At the r²SCAN+rVV10 level, trigonal Bi2Cd2Zr3S11 (space group P-3m1, No. 164) (metal: Al, role: anode) shows a V_avg (vs. Al, lower cutoff 0.05 V) of 0.42 V, an aluminum storage capacity with a lower cutoff voltage of 0.05 V of 338 mAh/g and a relative volume change upon reaction with aluminum down to 0.05 V of 12 %.